DFT results

Crystal  Space group  System  Method  Remark  Result
In5P2AsSb2  Imm2  (100) surface, 8.7 Å film  HISS  doubtful: it includes the strain energy of another functional's geometry  γ_surf 0.55 J/m2
CaRuFeSi2  No. 119  neutral silicon vacancy, 25-site supercell  DFT (PBEsol)  doubtful: the cells may be in different spin or electronic states, so their differences needn't come from the stated change  N(E) within ~0.4 eV of E_F 0.685 states/eV per atom
K2OsO2Cl4  I4/mmm  (101) surface, 21.7 Å film  hybrid DFT (HSE06)  -  γ_surf 0.04 J/m2
Pb5Sn2Se7  C2/m  I substituting for Se (site 4 of 4), 1 in 14  AM05  -  calculated ε(lowest unoccupied) − ε(highest occupied) 0.000 eV
Cs3SO4F  No. 215  substitutional chlorine impurity at the fluorine site, 1 of 4 replaced  DFT (r2SCAN)  -  a-axis lattice constant 6.019 Å; avg. dopant–NN distance (6 neighbors) 3.198 Å; atomic volume change ΔΩ/Ω_0 4.205 %
ScCu4P2  No. 166  (11-20) surface, 7.8 Å slab  DFT (r2SCAN)  -  work function φ 4.20 eV
MgCd2Zn4Te7  R3m  neutral O interstitial, 42-atom cell, from the pure elements  SevenNet-l3i5 (machine-learned potential)  -  ΔE_f -0.39 eV
Mg2GeSi2O8  No. 12  -  rigid-ion Morse (force field)  -  average volume per atom 10.5 Å3/atom
Zn3MoN4  No. 31  substitutional oxygen impurity at the nitrogen site (site 2 of 3), 1 of 16 replaced  PBEsol+SOC  -  net spin magnetisation per cell 0.922 μB; maximum atom-resolved spin moment 0.468 μB; magnitude of the largest atomic orbital magnetic moment 0.036 μB
Ca3Pd2Au  No. 65  -  DFT (PBEsol)  -  bulk modulus K 61 GPa
CuTeSeCl  No. 14  sheet, 2-layer  rVV10  -  IP 5.44 eV
Ag3TeS3  No. 11  -  DFT (PBEsol)  -  ΔE_f 0.03 eV atom⁻¹
BaAu11Zn  No. 2  neutral nitrogen interstitial defect, 26-site supercell  DFT (r2SCAN)  -  largest host-atom relaxation distance 0.153 Å
MgTi  No. 129  (101) surface, 16.4 Å slab  DFT (r2SCAN)  -  N(E) within ~0.2 eV of E_F 0.665 states/eV per atom
Ba2SrFeO6  No. 87  substitutional nitrogen impurity at the oxygen site (site 1 of 2), 1 of 24 replaced  DFT (r2SCAN)  -  N(E) within ~0.4 eV of E_F 0.384 states/eV per atom; degree of spin polarisation around E_F -81.26 %; net spin magnetisation per cell 17 μB; maximum atom-resolved spin moment 2.449 μB
LiAlSe2  No. 122  (110) surface, 10.3 Å slab  hybrid DFT (HSE06)  -  γ_surf 0.51 J/m2
WC-type NbN  P-6m2  Au substituting for Nb, 1 in 27  DFT (PBEsol)  doubtful: the average over energy may be far from the value at the Fermi level itself, and can even change the other way  N(E) within ~0.4 eV of E_F 0.146 states/eV per atom
Hf3TiBi4  Pmmn  -  HSE06+D3(BJ)  -  N(E) within ~0.4 eV of E_F 0.564 states/eV per atom
LiRaAgAs2  No. 119  (100) surface, 6.9 Å slab  DFT (PBEsol)  -  γ_surf 0.75 J/m2
K2Li2TiS4  P1  -  MACE-MPA-0+D3(BJ) (machine-learned potential)  -  bulk modulus K 23 GPa
ScNi2Al2  No. 129  (100) surface, 5.7 Å slab  DFT (PBEsol)  -  work function φ 4.24 eV
In2Si2O7  Fd-3m  Fe substituting for In, 1 in 8  r2SCAN+rVV10  -  substitutional energy 0.88 eV
ordered In0.875Al0.125N  No. 156  neutral oxygen interstitial defect, 48 atoms per supercell, pure elements as reference  SCAN  doubtful: it includes the strain energy of another functional's geometry  ΔE_f -1.27 eV
ordered YTe0.5Se0.5  No. 194  substitutional phosphorus impurity at the selenium site, 1 of 8 replaced  DFT (PBEsol)  -  substitutional energy -0.21 eV